Computed values

ωB97M-V//ωB97X-D3(BJ) predicts that gaseous SBr2 (name: sulfur dibromide) has a proportion of S 3p character in the vertically ionised molecular orbital of 58 %, a proportion of Br 4p character in the vertically ionised molecular orbital of 41 % and an RMS radius of the vertically ionized orbital of 1.8 angstrom.
r2SCAN+rVV10 predicts that the (010) surface of antipolar orthorhombic (Pbca) HfO2 (long axis a, with water at a chemical potential of -1.5 eV from a free molecule's energy at 0 K, lowest termination found) (remark: not checked against measurements) has a water coverage of 4.0 H2O per nm².